Crystal, Case, Functional, Remark, Energy relative to AbBcBbA BcCaCcB stacking at 2 V/nm [meV per unit cell]
parallel bilayer of MoSi2N4 midway between AbBcBbA BcCaCcB and AbBcBbA CaAbAaC stacking, "sites lettered from the bottom, anions in capitals, in an applied vertical field D/ε0, positive upward, atoms held fixed", r2SCAN+rVV10, not checked against measurements, 13.53